First-principles data

- hexagonal ε-NbN, (10-10) facet: r²SCAN surface formation energy 1.6 J m⁻²
- Cr<sub>4</sub>ZnGaC<sub>2</sub> (space group No. 187): r2SCAN+rVV10 largest local moment 1.45 μB, magnetisation μ<sub>0M</sub> 0.00 T, spin polarization ratio at the Fermi energy (absolute value) 0.00 %, magnetic energy difference ΔE = E<sub>other</sub> − E<sub>FM</sub> (lowest-energy other order) -77 meV per magnetic atom
- SmNb<sub>2</sub>N<sub>4</sub> (space group No. 63), (1 3 1) facet: r²SCAN surface formation energy 1.4 J m⁻²
- rhombohedral MoS<sub>2</sub>: an optimally tuned hybrid (PBE-based) tuned fraction of short-range exact exchange 3.2 %, position variance ⟨r²⟩ − ⟨r⟩² of the tuning Wannier function 4.28 Å²
- MgRu2Sb (space group Fm-3m), (331) surface: r2SCAN+rVV10 workfunction 4.2 eV
- Y<sub>2</sub>O<sub>2</sub>(O<sub>2</sub>) (space group No. 12): r²SCAN crystallographic density D<sub>x</sub> 5.19 g/cc, formation energy ΔE<sub>cp</sub> relative to the most competing phases 3 meV atom⁻¹, E<sub>coh</sub> 6.48 eV/atom
- Co3NiSi8 (space group Pm-3m), dilute As solute: r²SCAN dissolution energy of arsenic 0.57 eV, ΔH<sub>sol</sub>(As) at saturation 0.73 eV, volume change per As solute atom 3.1 Å³
- Sm<sub>2</sub>MgPdO<sub>6</sub> (space group No. 14): r²SCAN formation energy -2.7 eV/atom
- Ba<sub>3</sub>BiP (space group No. 14): HSE06 with spin-orbit coupling proportion of Rashba-type spin texture at the CB edge calculated with HSE06 0.00 %, valley splitting at the valence band maximum (HSE06) 0.000 meV, HSE06 lowest direct band gap minus fundamental band gap, both including spin–orbit coupling 0.16 eV
- ordered MgTe<sub>0.25</sub>Se<sub>0.5</sub>S<sub>0.25</sub> (space group No. 31): r²SCAN elastic shear modulus 17 GPa, elastic modulus 45 GPa
- Pd<sub>2</sub>B (space group No. 58), dilute Cu impurity: r²SCAN ΔH<sub>sol</sub>(Cu on Pd site) 0.64 eV, enthalpy of solution of Cu substituting for Pd at the solubility limit 0.66 eV, misfit volume of substitutional copper on the palladium sublattice -2.1 Å³, E<sub>b</sub>(Cu_Pd–vacancy) 0.27 eV
- Sr<sub>9</sub>Ca<sub>17</sub>BeO<sub>27</sub> (space group No. 160): r²SCAN bulk modulus B<sub>0</sub> 101 GPa
- Na<sub>2</sub>ThCl<sub>6</sub> (space group No. 136): HSE computed direct gap E<sub>g</sub>^dir 6.26 eV, computed E<sub>g</sub> (with SOC) 6.25 eV, crystallographic density D<sub>x</sub> 3.01 g/cc, formation energy ΔE<sub>cp</sub> relative to the most competing phases -11 meV atom⁻¹
- Y<sub>3</sub>Fe<sub>5</sub>Al<sub>19</sub> (space group No. 63): r²SCAN average volume per atom 16 Å^3/atom
- ZrNbTc<sub>2</sub> (space group No. 225): r²SCAN crystallographic density D<sub>x</sub> 9.43 g/cc, formation energy ΔE<sub>cp</sub> relative to the most competing phases 8 meV atom⁻¹, E<sub>coh</sub> 6.59 eV/atom, electronic DOS g(E<sub>F</sub>) 0.80 per eV per atom
- Sc<sub>3</sub>SiTe<sub>2</sub> (space group No. 164), (01-12) facet: RPBE E<sub>ads</sub>(N) from RPBE -0.72 eV